Calculated properties

triclinic Bi₆CdO₄(PO₄)₄ in #2 / r2SCAN / calculated minimum direct band gap 4.20 eV
hexagonal ThTeSe in #189 / HSE06 / calculated minimum direct band gap 0.28 eV / calculated fundamental gap including spin–orbit effects 0.00 eV
rhombohedral Zn₄Ti₃Ge₃O₁₆ in #155 / HSE06 / calculated minimum direct band gap 4.77 eV / calculated density 5.08 g/cm3 / energy relative to competing phases 28 meV per atom
CuAl2PS2 in I-4m2 / HSE06 / calculated minimum direct band gap 2.27 eV
cubic NaBaHfSbO₆ in #216 / HSE06 / calculated minimum direct band gap 5.36 eV / calculated density 6.96 g/cm3 / energy relative to competing phases 21 meV per atom
Cs3Ga2AlTe6 in C2/c / HSE06 / calculated minimum direct band gap 2.52 eV
SnGe4Si5 in I-4 / HSE06 / calculated minimum direct band gap 1.70 eV / calculated fundamental gap including spin–orbit effects 0.97 eV
orthorhombic Li₂BeS₂ in #72 / HSE06 / calculated minimum direct band gap 5.03 eV